DFT results

Calculations on Na4SiCN4 (C2/m) with PET-MAD-S 1.6 (machine-learned potential) yield an atomic volume of 14.5 Å³ per atom.
Calculations on Ge3 S2 Se4 (#164) with rVV10 yield a minimum optical phonon frequency ω_min at the Γ point (imaginary modes negative) of 19.75 cm⁻¹.
Calculations on Co3 Cs2 K1 Se6 (#12) (+1.2% biaxial strain in the (100) plane) with MACE-MPA-0 (machine-learned potential) yield a minimum optical phonon frequency ω_min at the Γ point (imaginary modes negative) of 40.19 cm⁻¹.
With MACE-MPA-0 (machine-learned potential), we obtain for SrNi2As2 (I4/mmm) an atomic volume of 17.9 Å³ per atom.
Calculations on Mg1 Na1 O4 V1 (#63) with SCAN yield an effective mass of electrons of 5.55 m_0.
Calculations on Ir2 Mo1 Ti3 (#65) (+1% biaxial strain in the (001) plane) with HISS yield a computed E_gap of 0.00 eV.
With HSE06+D3(BJ), we obtain for 1T-SnSe2 (remark: doubtful: it includes the strain energy of another functional's geometry) a ΔH_f of -0.43 eV atom⁻¹. As measured, it has a formation enthalpy of -124.7 kJ/mol (298 K).
With SevenNet-l3i5 (machine-learned potential), we obtain for Ti3AlC (Pm-3m) (+1.5% uniaxial strain along [110]) a strain-induced change in total energy of 1.737 meV per atom and a uniaxial stress (tension positive) of 2.524 GPa.